compound & theory & remark & segregation energy referenced to the identical defect in bulk RhAl (negative values favor segregation) [eV] \\
\hline
diffusion of the interstitial H along the Σ5 (310)[001] symmetric tilt grain boundary in CsCl-type RhAl & GGA-PBEsol & not checked against measurements & -1.42 \\